Simulation summary

* H2Se on clean Mo(110), not dissociated, surface concentration 0.89E14 cm-2: rev-vdW-DF2 (remark: at best metastable, as a reacted form is lower in r2SCAN+rVV10) shortest bond from adsorbate Se to surface Mo 2.60 Å